Q: What does DFT (LDA) give for cadmium diarsenide (I4122, tetragonal) (-2% isotropic strain within the (001) plane)?
A: The calculated bandgap is 0.00 eV.
Experiment gives unstrained CdAs2 (I4122) a band gap of 1.0 eV (298 K).

Task: estimate the r²SCAN+D3(BJ)-ATM result for LuInSb2O8 (Cm) (remark: doubtful: it includes the strain energy of another functional's geometry).
Answer: formation energy from the elements -2.05 eV/atom

Task: estimate the DFT-PBEsol result for Sc3InAl2N6 (P-3m1).
Answer: lowest optical phonon frequency at Γ (imaginary shown as negative) 91.71 cm-1, direction-averaged optical dielectric constant 8.336, orientation-averaged phonon thermal conductivity at room temperature 10.67 W/(m·K), lattice thermal conductivity perpendicular to the c axis at room temperature 12.10 W/(m·K), c-axis phonon thermal conductivity κph at room temperature 7.797 W/(m·K) and Tr(κL)/3 at room temperature with zero isotopic mass variance 10.68 W/(m·K)

Q: What does SevenNet-l3i5 (machine-learned potential) give for LuSeO3F (P21/m, monoclinic)?
A: The average volume per atom is 16.2 Å^3/atom.

Task: estimate the DFT-PBEsol result for HfAuAl (F-43m, cubic).
Answer: calculated direct band gap 0.667 eV

Task: estimate the MACE-MPA-0 (machine-learned potential) result for AgAlS2 (R-3m) (-3.6% uniaxial strain along [1-100], other dimensions held).
Answer: energy relative to the unstrained structure 7.679 meV per atom and uniaxial stress (tension positive) -3.398 GPa

Q: What does rVV10 give for TiSTe (P-6m2, hexagonal)?
A: The magnetic moment per atom is 0.03 μB per atom.

Q: What does rVV10 give for Ta2NbVN4 (Pmm2, orthorhombic)?
A: The D(E) averaged from about 0.2 eV below to about 0.2 eV above EF is 0.074 states/eV per atom.

Task: estimate the DFT (r2SCAN) result for Ba2InO3Br (P4/nmm, tetragonal) (+1% isotropic strain within the (001) plane).
Answer: cell parameter a 4.303 Å, cell parameter along the c axis 15.44 Å, ρ 6.009 g cm⁻³, average nearest-neighbor distance 2.442 Å, smallest first-neighbour distance of indium 2.081 Å and d_max from In to its first coordination shell 2.178 Å

Task: estimate the EAM (force field) result for B11 TiAg (sheared by +1.2% between the [100] and [001] axes) (remark: without LO-TO splitting).
Answer: highest Γ-point phonon frequency 258 cm-1

Task: estimate the DFT-PBEsol result for Ba2Cu3AgO4 (C2/m) (at 3 GPa).
Answer: average volume per atom 15.9 Å^3/atom

Q: What does hybrid DFT (HSE06) give for ordered LiSn0.5Ge0.5Te2 (Fmm2, orthorhombic)?
A: The calculated bandgap is 0.40 eV.

Task: estimate the DFT (r2SCAN) result for HfPdCu4 (F-43m, cubic).
Answer: D(E) averaged from about 0.2 eV below to about 0.2 eV above EF 0.459 states/eV per atom, orientationally averaged unscreened plasma frequency 2.912 eV and directionally averaged resistivity–mean free path product 25.72 10⁻¹⁶ Ω m²

Task: estimate the DFT-PBEsol result for LiCaSeCl (R3m).
Answer: static εr 11.2

Task: estimate the DFT-PBEsol result for CoAuAg2 (R3m).
Answer: formation energy from the elements 0.22 eV/atom

Task: estimate the DFT (r2SCAN) result for TiAlO3 (R-3, rhombohedral) (+1% (0001) biaxial strain, out-of-plane dimension fixed).
Answer: lowest optical phonon frequency at Γ (imaginary shown as negative) -613.8 cm-1

Q: What does DFT-PBEsol give for MgNbOsGa (F-43m, cubic)?
A: The electron effective mass is 0.33 m0.

Task: estimate the PET-OMat-S (machine-learned potential) result for ferroelectric lithium tantalate (under uniaxial strain of -3% in the [0001] direction).
Answer: energy relative to the unstrained structure 6.382 meV per atom and uniaxial stress (tension positive) -6.278 GPa

Task: estimate the SevenNet-l3i5 (machine-learned potential) result for titanium digermanide (P6222, hexagonal).
Answer: lowest optical phonon frequency at Γ (imaginary shown as negative) 99.27 cm-1

Q: What does BEEF-vdW give for TiMoS3Se (P3m1, trigonal) (under uniaxial strain of +0.75% in the [11-20] direction)?
A: The average volume per atom is 20.8 Å^3/atom.

Task: estimate the HSE06+BSE result for gurimite (barium orthovanadate) (under uniaxial strain of -1.5% in the [1-100] direction) (remark: doubtful: the result may have an error that comes from the set-up or the analysis).
Answer: photon energy of the first optically allowed exciton resonance 4.037 eV

Q: What does DFT (LDA) give for TaAu2Cu (P4mm, tetragonal)?
A: The average volume per atom is 15.4 Å^3/atom.

Q: What does DFT-PBEsol give for GaAlAs2 (Pmm2)?
A: The lowest optical phonon frequency at Γ (imaginary shown as negative) is 58.81 cm-1, the orientation-averaged phonon thermal conductivity at room temperature is 28.57 W/(m·K) and the Tr(κL)/3 at room temperature with zero isotopic mass variance is 28.84 W/(m·K).
When Al0.5Ga0.5As (alloy, F-43m) is measured, the thermal conductivity is 11 W/(m K) (alloy).

Q: What does AM05 give for potassium hexafluoroniobate (Fm-3m, cubic)?
A: The formation energy from the elements is -3.23 eV/atom.

Q: What does DFT (r2SCAN) give for BaPb2F6 (Immm, orthorhombic) (under 2.5 GPa)?
A: The average volume per atom is 17.5 Å^3/atom.

Q: What does DFT-PBEsol give for LaCoNiAs2 (F222, orthorhombic)?
A: The D(E) averaged from about 0.4 eV below to about 0.4 eV above EF is 0.835 states/eV per atom, the DOS spin polarization near EF is -23.95 % and the maximum spin magnetic moment on a single atom is 0.524 μ_B.

Q: What does DFT-PBEsol give for aluminum tetraoxycarbide (Cmc21, orthorhombic) (under uniaxial strain of +1.5% in the [001] direction)?
A: The lowest optical phonon frequency at Γ (imaginary shown as negative) is 151.1 cm-1.

Q: What does MACE-MPA-0 (machine-learned potential) give for α-tin monosulfide (+3% isotropic strain within the (001) plane)?
A: The lowest optical phonon frequency at Γ (imaginary shown as negative) is 24.62 cm-1.

Q: What does PBEsol+D3 give for LaHS2 (P21/m, monoclinic)?
A: The formation energy from the elements is -1.58 eV/atom.

Q: What does PET-MAD-S 1.6 (machine-learned potential) give for RbSnSe2F (P21/m, monoclinic)?
A: The formation energy from the elements is -1.46 eV/atom.

Task: estimate the hybrid DFT (HSE06) result for CaYNO (P4/mmm).
Answer: formation energy from the elements -2.41 eV/atom

Task: estimate the DFT (r2SCAN) result for kesterite-type Cu2ZnGeTe4 (-1.5% isotropic strain within the (001) plane).
Answer: strain perpendicular to the (001) plane 1.643 %